r²SCAN run on Cs2Li3In3O7 (space group P31m, #157) finished: ΔEf = -1.7 eV atom⁻¹
r²SCAN run on LiGd2MgAl2 (space group C2/m) finished: ΔEf = -0.3 eV atom⁻¹
r²SCAN run on Cs2ScTlH6 (space group Fm-3m) finished: ΔEf = -0.2 eV atom⁻¹
r²SCAN run on delta′-SrSiO3 (space group P21/c) finished: ΔEf = -3.2 eV atom⁻¹ [expt.: SrSiO3 (C2/c): formation enthalpy = -1633.9 kJ/mol, or -3.3868 eV/atom (298 K)]
GGA-PBE run on K2Cu3InS4 (space group C222) finished: ΔEf = -0.6 eV atom⁻¹
GGA-PBE run on NbRuSi (space group Ima2, #46) finished: ΔEf = -0.7 eV atom⁻¹
r²SCAN run on NaSnCl3 (space group R3m) finished: ΔEf = -1.5 eV atom⁻¹
GGA-PBEsol run on Ti3Fe2Co2Sn (space group R-3m, #166) finished: ΔEf = -0.4 eV atom⁻¹